| Formula | Case | Theory | Remark | Zn 2p core-level binding energy shift relative to the Zn average in the defect-free film [eV] |
|---|---|---|---|---|
| In-Zn-O in the amorphous phase (In:Zn at. ratio 1:2) | Zn atom (neighbours O at 1.93, 1.95 and 1.98 Å; H at 1.65 Å; nearest metal Zn at 2.77 Å; 1.65 Å from the defect) at interstitial H (charge -1; as H on metal; nearest metals Zn at 1.7 Å, In at 2.0 Å, Zn at 2.7 Å, In at 2.8 Å and Zn at 2.9 Å) | LAK ΔSCF on r2SCAN geometries | not checked against measurements; a learned potential made the glass; usually not the lowest form at this charge; includes a lasting rearrangement of the glass; without the cell's charged background, about 0.2 eV higher per unit of positive charge | -0.05 |